Calculated properties

DFT (r2SCAN) predicts that the (001) surface of Mo2RhIr [Pmm2] (ending in Ir over Mo) has a work function of 5.07 eV. r2SCAN with HSE06 band edges gives Ca vacancy in rock-salt CaO [Fm-3m] (in the growth that favours it most) a formation energy with Fermi level in mid gap of 0.71 eV. r2SCAN with HSE06 band edges predicts that substitutional Mn on the Y site in cubic yttrium oxide (position 8a, x/a = 0, y/b = 0, z/c = 0) has an emission width at 300 K (hole capture at charge -1) of 0.70 eV. DFT (r2SCAN) predicts that a (100)-oriented G-phase Nb6Co16Si7 surface (terminated by 4 Si, with Nb beneath and, on the other side, Nb-terminated, with 4 Co beneath) has a mean surface energy of 3.02 J/m² and a mean tensile surface stress averaged over directions of 1.9 N/m. hybrid DFT (HSE06) predicts that a (10-14)-oriented 57R-silicon carbide surface (terminated by Si (out of Si2C), with half a layer of C, Si (out of SiC2), C, half a layer of Si4C4, Si, SiC, C (out of SiC), Si (out of SiC), C, Si3C4 (out of Si4C4) and Si beneath, from the bulk band edges) has an electron affinity of 3.26 eV. Experiment gives SiC (6H, P63mc) an electron affinity of 3.8 eV. DFT (r2SCAN) predicts that Sc7Si2Te2 [Imm2, #44] has a computed band gap with spin-orbit coupling of 0.00 eV. r2SCAN with HSE06 band edges gives substitutional S on the P site in pyrite-type platinum diphosphide [Pa-3, #205] (under the most favorable growth conditions for the defect) (remark: further charges may be stable) a formation energy with Fermi level at valence band top (charge +1) of -0.54 eV and a formation energy with Fermi level at valence band top (charge 0) of 0.97 eV. DFT (r2SCAN) gives a (11-1)-oriented ordered Hf0.25Zr0.75O2 surface [P1, #1] (terminated by half a layer of O, with 2 O beneath and, on the other side, terminated by half a layer of O, with O and O beneath) a mean surface energy of 1.34 J/m² and a mean tensile surface stress averaged over directions of 4.2 N/m.